{"formula": "As substituting for Si at the Σ5 (310)[001] symmetric tilt grain boundary in fluorite CoSi2", "case": "substituting for Si 1.9 Å from the boundary plane, one solute atom per 0.89 nm²", "xc": "r2SCAN", "remark": "not checked against measurements", "energy change on moving the solute from a substitutional site in bulk CoSi2 to the segregation site [eV]": -0.26}